r2SCAN with spin–orbit coupling run on FePd4 in I4/m finished: anisotropy constant K = -0.067 MJ/m³, E_MCA = -0.030 meV per magnetic atom